Task: estimate the transition-state theory on r²SCAN+rVV10 result for the reaction EtOH → OEt* + H* (by O-H scission; EtOH = ethanol) on amorphous HfO2 with 6.7 OH per nm² (1.19 nm² cell, gas at 10 Pa) (remark: this method missed its lab check on sticking probabilities; one patch of a glass that a learned potential made; with estimated vibrations).
Answer: log₁₀ of the Arrhenius prefactor for the surface reaction starting from the adsorbed state, in s⁻¹, at 250 °C 13.0 and decadic logarithm of the rate coefficient in s⁻¹ for reaction out of the adsorbed state at 250 °C 8.6

Q: What does LAK on r²SCAN geometries give for an O atom (bonded to 1 Ga and 2 Zn; 2.49 Å from the defect) at an O vacancy holding one H (charge +1; as H on metal; the missing O was bonded to 2 Ga and 2 Zn; nearest metals Zn at 1.7 Å, Ga at 1.7 Å, Ga at 2.3 Å, Zn at 2.6 Å and Zn at 3.6 Å) in InGaZnO4 in the amorphous phase (remark: such values missed their lab check; a learned potential made the glass)?
A: The ¹⁷O C_Q is 4.08 MHz.

Q: What does DFT-r2SCAN give for Cu on V's site in V2AlC [P63/mmc] (remark: not checked against measurements)?
A: The solution energy of Cu relative to bulk Cu and bulk V is 2.53 eV.

Q: What does HSE06 ΔSCF on r²SCAN+rVV10 geometries give for a C atom (bonded to 3 H and In; one of 2 alike) of gaseous chlorodimethylindium (InMe2Cl) (free gas-phase molecule) (remark: its lab check passed, but lacked some of these elements)?
A: The vacuum-referenced C 1s core-level binding energy calibrated against one experimental peak is 290.13 eV and the C 1s binding energy shift relative to C bonded to 4 H in gas-phase CH4 is -0.71 eV.

Task: estimate the DFT (LDA) result for 2L SnS2 with antiparallel AbC-AcB stacking order (compressed along the stacking direction at 2 GPa, stacking written bottom first, anions in caps) (remark: not checked against measurements).
Answer: d_int (distance between the layers' facing atomic planes) 2.539 angstrom, change in electrostatic potential from the bottom vacuum to the top vacuum 52.2 mV, in-plane rigid-layer mode frequency 31.3 1/cm, layer-breathing mode (LBM) frequency for rigid layers 49.0 1/cm and ΔV (electrostatic potential averaged over atomic sites, top layer − bottom layer) 52.7 mV

Q: What does DD-PBE0 on HSE06 geometries give for the vacancy-Si pair (V_Al–Si_Al) in α-Al2O3 (charge -1, spin 1/2, about C1 symmetry, nucleus: Al with 6 O at 1.86 to 1.94 Å, 1.89 Å from the atom with the most spin) (remark: the isotropic part lacks core polarization)?
A: The a_iso(²⁷Al) is -20.1 MHz and the ²⁷Al anisotropic hyperfine constant b (A∥ = a + 2b) is 1.14 MHz.

Task: estimate the LAK on r²SCAN geometries result for a Ga atom (bonded to 4 O; 2.69 Å from the defect) at interstitial H (charge -1; as H on metal; nearest metals Zn at 1.6 Å, Ga at 1.8 Å, Ga at 2.7 Å, Ga at 3.4 Å and Ga at 3.4 Å) in amorphous In-Ga-Zn oxide (In:Ga:Zn = 1:4:1) (remark: such values missed their lab check; a learned potential made the glass; usually not the lowest form at this charge; the sign means little, as η is near 1).
Answer: ⁷¹Ga quadrupole coupling C_Q (eQV_zz/h) 12.0 MHz

Q: What does LC-ωPBE-D3(BJ)/SMD//B3LYP-D4 give for the aqueous cleavage of the Si-O bond of Si(OSiH3)(OH)2-OSiH3 (a cluster model of SiO2) by HF with acetic acid (3 further explicit waters, etchant at 1 mol/L, its parts already together, associative path) (remark: this method missed its lab check; the change with temperature is unreliable)?
A: The decadic logarithm of the Eyring–Polanyi rate per bond in s⁻¹ at 80 °C with the pre-formed etchant complex at 1 mol dm⁻³ is 2.4.

Task: estimate the transition-state theory on HSE06-D3(BJ)//r²SCAN+rVV10 result for the reaction O-H* + Ru(EtCp)2 → O-Ru(EtCp)* + EtCpH (Ru(EtCp)2 = bis(ethylcyclopentadienyl)ruthenium) at a full inhibitor layer of (dimethylamino)trimethylsilane (bound by SiMe3(NMe2) + H* → SiC3H9* + C2H7N; 2.7 per nm²), less one molecule per cell, on amorphous WO3 surface bearing 4.1 OH groups per square nanometer, a model of the native oxide on W metal (at a gas pressure of 10 Pa, in a 1.46 nm² simulation cell) (remark: not checked against measurements; no saddle was found; one patch of a glass that a learned potential made; the products lie above the transition state; with estimated vibrations).
Answer: log10 of the reactive sticking probability at 250 °C -27.6

Q: What does r²SCAN+rVV10 give for monoclinic (P21/c) Hf0.5Zr0.5O2 with Cd on 3.12% of the cation sites and compensating vacancies on 1.56% of the O sites (stress-free, one quasi-random Zr16Hf15CdO63 cell) (remark: not checked against measurements)?
A: The energy difference from the polar Pca2_1 phase, E − E(Pca2_1) is -36.0 meV per formula unit.

Q: What does PBEsol + Boltzmann transport give for Cu2HfIn [Fm-3m] (remark: the same calculation in r2SCAN missed its lab check)?
A: The electron mean free path at 295 K, ρλ/ρph is 9.67 nm and the current-weighted electron mean free path at 295 K is 9.85 nm.

Q: What does HSE06 on r²SCAN geometries give for a Zn atom (bonded to 5 O; 3.43 Å from the defect) at interstitial H (charge -1; as H on metal; nearest metals Ga at 1.6 Å, Zn at 1.8 Å, Ga at 3.0 Å, Ga at 3.3 Å and Zn at 3.4 Å) in amorphous 1:3:2 indium-gallium-zinc oxide (remark: such values missed their lab check; a learned potential made the glass; usually not the lowest form at this charge)?
A: The ⁶⁷Zn quadrupole coupling C_Q (eQV_zz/h) is -14.0 MHz.

Task: estimate the r²SCAN on r²SCAN+rVV10 geometries result for a C atom (in C12H14Hf; bonded to 3 C and Hf; one of 2 alike) of the adsorbed product of the step O-Hf(MeCp)2(OMe)* + H → O-Hf(MeCp)2* + MeOH (earlier: Hf(MeCp)2Me(OMe) binds at O-H and loses Me as CH4) on (101) face of alpha-cristobalite SiO2 carrying 4.9 hydroxyls per square nanometre as single silanols (adsorbed at an areal density of 0.61/nm²) (remark: the product may have lower forms).
Answer: net Bader charge of the carbon atom in the ground state -0.04 e, Bader charge of C with the core hole (hole charge included) -1.26 e, Bader electrons gained by the adsorbate upon core-hole creation (overestimates the charge transfer) 0.09 and initial-state ΔBE(C 1s) range across like atoms (max − min) 0.09 eV

Q: What does ωB97X-D3(BJ) give for gaseous SnHCl3⁻ (doublet, anion of: trichlorohydridotin)?
A: The interatomic distance d(Sn-H) is 1.728 angstrom, the shortest Sn–Cl bond length (central atom to ligand) is 2.484 angstrom, the longest center-to-ligand Sn–Cl distance is 2.503 angstrom, the smallest angle subtended at tin by two bonded chlorine atoms is 117 deg, the largest chlorine–tin–chlorine bond angle is 122 deg and the minimum Cl-Sn-H angle is 95 deg.

Q: What does LAK on r²SCAN geometries give for an O atom (bonded to 3 In and 1 Zn; 3.58 Å from the defect) at an O vacancy (charge +2; the missing O was bonded to 3 In; nearest metals In at 2.1 Å, In at 2.6 Å, In at 3.4 Å, In at 3.5 Å and In at 3.5 Å) in amorphous In-Zn oxide (In:Zn = 2:1) (remark: such values missed their lab check; a learned potential made the glass)?
A: The ¹⁷O C_Q is 4.48 MHz.

Task: estimate the r²SCAN+rVV10 result for the reaction O-H* + O-Hf(C5H5)(NMe2)2* → (O)2Hf(C5H5)(NMe2)* + HNMe2 (later ligand exchange; following O-H* + HfCp(NMe2)3 → O-Hf(C5H5)(NMe2)2* + HNMe2; the grafted Hf is bonded to one O and one OH of the surface) on hydroxylated hexagonal-phase La2O3 (0001) (OH coverage = 10.0 nm⁻²) (1.20 nm² surface cell).
Answer: change in activation barrier due to zero-point energy -0.08 eV and zero-point correction to ΔE_rxn, to the separated products 0.00 eV